DFT results

Compound; Symmetry; Functional; Density ρ [g cm⁻³]; Mean nearest-neighbor separation [Å]; Lattice parameter along the a axis [Å]; Unit-cell parameter c [Å]; Zr-site bond length averaged over the 4 nearest neighbours [Å]
ZrSiGe2; P3m1; DFT (PBEsol); 5.454; 2.459; 3.570; 14.60; 2.759